Computed values

RPBE//r2SCAN+rVV10 run on clean Ge(111)-2×2 with adatoms, neutral Se atom on Ge's site, 1.66 nm² cell (remark: r2SCAN+rVV10 missed its lab check) finished: segregation energy from the sixth atomic layer to the top atomic layer (a threefold site), negative if favourable = -1.86 eV, energy change on moving the atom from the sixth layer to the third layer = -0.95 eV